We ran DFT-r2SCAN on an As dangling bond (backed by one As, one Ga and one In) with S in place of the As near the interface of Al$_2$O$_3$ on As-terminated In$_{0.5}$Ga$_{0.5}$As(001) (within In$_{0.5}$Ga$_{0.5}$As at 1.3 Å from interface 2, formed by Al$_2$O$_3$ and the lower In$_{0.5}$Ga$_{0.5}$As(001) surface terminated by arsenic) (remark: one site in one model; not checked against measurements) and found that its passivation reaction energy (negative if exothermic) exchanging atoms with orthorhombic S8 and grey As (Fermi level at mid-gap of In0.5Ga0.5As) is -0.68 eV.